Simulation summary

RPBE + transition-state theory with a kT/h prefactor gives a Ge dangling bond (backed by two Si and one Ge) near the interface of SiO2 on relaxed Si0.5Ge0.5(001) (0.5 Å into the Si0.5Ge0.5 from interface 2, total charge 0, reaction: Ge• + NH3 → Ge-NH2 + H) (remark: one path at one site in one model; the bonds that change differ from those named; the released atom ends up bonded, not free; not checked against measurements) a log10 of the zero-point-corrected reverse rate per second (at 125 °C) of 10.5 and a log10 of the zero-point-corrected reverse rate per second (at 400 °C) of 11.7. HSE06 + transition-state theory with a kT/h prefactor gives near-interface trivalent silicon (two Si back bonds, one O back bond), SiO2 on Si(001) (1.2 Å into the Si from interface 1, total charge +1, reaction: Si-H + H on an anion → bare Si + H2) (remark: one path at one site in one model; this method missed its lab check) a log10 of the zero-point-corrected reverse rate per second (at 125 °C) of 5.4 and a log10 of the zero-point-corrected reverse rate per second (at 400 °C) of 8.7. HSE06 + transition-state theory with a kT/h prefactor gives an O vacancy near the interface of amorphous Hf0.5Zr0.5O2 on amorphous SiO2 (0.3 Å into the amorphous Hf0.5Zr0.5O2 from interface 1, total charge 0, reaction: the O vacancy + H2 → 2 H on its cations) (remark: one path at one site in one model; the H2 is bound to the site; not checked against measurements) a log10 of the zero-point-corrected reverse rate per second (at 125 °C) of -2.5 and a log10 of the zero-point-corrected reverse rate per second (at 400 °C) of 4.0. r2SCAN + transition-state theory with a kT/h prefactor gives V_O near the a-La2O3/a-SiO2 interface (1.2 Å into the amorphous SiO2 from interface 1, total charge 0, reaction: Si-Si + HF → Si-F + H-Si) (remark: one path at one site in one model; may include a change elsewhere in the stack; the products have a lower arrangement; not checked against measurements) a log10 of the zero-point-corrected reverse rate per second (at 125 °C) of -20.0 and a log10 of the zero-point-corrected reverse rate per second (at 400 °C) of -6.3. r2SCAN + transition-state theory with a kT/h prefactor predicts that an In dangling bond (backed by two As and one O) near the interface of Al2O3 on In-terminated InAs(001) (0.7 Å into the InAs from interface 2, the lower cation-terminated (001) face of InAs against Al2O3, total charge +1, reaction: In-H → bare In + H in a nearby bond) (remark: one path at one site in one model; may include a change elsewhere in the stack; not checked against measurements) has a log10 of the zero-point-corrected reverse rate per second (at 125 °C) of -0.2 and a log10 of the zero-point-corrected reverse rate per second (at 400 °C) of 5.4. HISS + transition-state theory with a kT/h prefactor gives a near-interface Si dangling bond with three O back-bonds at SiO2/Si-strained Si0.75Ge0.25(110) (4.3 Å into the amorphous SiO2 from interface 2, total charge 0, reaction: Si-H + HF → Si-F + H2) (remark: one path at one site in one model; the products have a lower arrangement; not checked against measurements) a log10 of the zero-point-corrected reverse rate per second (at 125 °C) of -20.9 and a log10 of the zero-point-corrected reverse rate per second (at 400 °C) of -6.9. LC-ωPBE + transition-state theory with a kT/h prefactor predicts that V_O near the a-Al2O3/a-SiO2 interface (0.9 Å into the amorphous SiO2 from interface 1, total charge 0, reaction: Si-Si + a free H atom → Si• + H-Si, or a bridge of H) (remark: one path at one site in one model; not checked against measurements) has a log10 of the zero-point-corrected reverse rate per second (at 125 °C) of 11.0 and a log10 of the zero-point-corrected reverse rate per second (at 400 °C) of 12.0.